First-principles data

r2SCAN run on Cd₂Cs₂SPo₂ (space group #12) finished: mh* (harmonic average over directions) = 0.442 m_0
LDA run on CdCu₂SiSe₄ (space group #121) finished: mh* (harmonic average over directions) = 0.150 m_0, isotropic shear modulus μ (Hill approximation) = 27.76 GPa, E_VRH = 74.15 GPa, elastic tensor component C11 = 99.92 GPa, elastic tensor component C12 = 66.08 GPa
PBEsol run on V₂ScLaO₈ (space group #119) (remark: doubtful) finished: mh* (harmonic average over directions) = 1.415 m_0
PBEsol run on In4Al2PAs5 (space group P3m1) finished: mh* (harmonic average over directions) = 0.087 m_0, isotropic shear modulus μ (Hill approximation) = 30.19 GPa, E_VRH = 77.97 GPa, elastic tensor component C11 = 105.7 GPa, elastic tensor component C12 = 45.08 GPa
WC run on GaRbSbH (space group #156) finished: mh* (harmonic average over directions) = 0.101 m_0
HISS run on BiNa₂KBr₆ (space group #146) (remark: doubtful) finished: mh* (harmonic average over directions) = 4.449 m_0
LDA run on CaTl₂GeS₄ (space group #121) finished: mh* (harmonic average over directions) = 0.458 m_0
r2SCAN run on V₂Cu₂MgBaO₈ (space group #147) finished: mh* (harmonic average over directions) = 3.281 m_0
LDA run on Rb2K3LiO2Te (space group Pmm2) (remark: doubtful) finished: mh* (harmonic average over directions) = 2.393 m_0
TASK run on GaInS₂ (space group #160) finished: mh* (harmonic average over directions) = 0.649 m_0
r2SCAN run on In3GaAl2As6 (space group P-4m2) finished: mh* (harmonic average over directions) = 0.137 m_0
optB88-vdW run on Sr₂ZnPBi (space group #11) (remark: doubtful: the gap is so narrow that the bands may be inverted) finished: mh* (harmonic average over directions) = 0.067 m_0
LDA run on YLaRb₂Te₄ (space group #10) finished: mh* (harmonic average over directions) = 0.379 m_0
PBEsol run on Sc2Hf2O7 (space group Fd-3m) (remark: doubtful) finished: mh* (harmonic average over directions) = 0.763 m_0
r2SCAN run on AlTlZnSeS₂Te (space group #1) finished: mh* (harmonic average over directions) = 0.329 m_0, highest Γ-point phonon frequency of the simulation cell = 424.8 cm^-1, excess enthalpy over a mechanical mixture of P1 ZnTlAlSe₃Te and P1 ZnTlAlS₃Te = -1.055 meV atom⁻¹
vdW-DF-C09 run on Cu2CdGeS3Te (space group Cm) (remark: doubtful: the gap is so narrow that the bands may be inverted) finished: mh* (harmonic average over directions) = 0.210 m_0
PBEsol run on RbRhTe2 (space group R-3m) finished: mh* (harmonic average over directions) = 0.556 m_0, isotropic shear modulus μ (Hill approximation) = 23.91 GPa, E_VRH = 60.98 GPa, elastic tensor component C11 = 101.5 GPa, elastic tensor component C12 = 31.83 GPa
r2SCAN-L run on Si₂GeSSe₅ (space group #156) finished: mh* (harmonic average over directions) = 0.426 m_0
r2SCAN run on VMg₄O₅ (space group #87) (remark: not the ground state; doubtful) finished: mh* (harmonic average over directions) = 2.735 m_0
SOGGA run on ZnK₂Cs₂P₂ (space group #166) finished: mh* (harmonic average over directions) = 1.712 m_0, isotropic shear modulus μ (Hill approximation) = 8.03 GPa, E_VRH = 20.54 GPa, elastic tensor component C11 = 27.52 GPa, elastic tensor component C12 = 11.75 GPa
PBEsol run on InHgTlCl₆ (space group #149) finished: mh* (harmonic average over directions) = 0.864 m_0, isotropic shear modulus μ (Hill approximation) = 5.69 GPa, E_VRH = 15.55 GPa, elastic tensor component C11 = 37.16 GPa, elastic tensor component C12 = 23.83 GPa
LDA+SOC run on CaLiP (space group #187) (remark: doubtful) finished: mh* (harmonic average over directions) = 0.517 m_0
BEEF-vdW run on SnHf₄S₆Se₄ (space group #156) finished: mh* (harmonic average over directions) = 0.338 m_0
PBEsol run on AlRbSi (space group #194) (remark: doubtful: the gap is so narrow that the bands may be inverted) finished: mh* (harmonic average over directions) = 0.226 m_0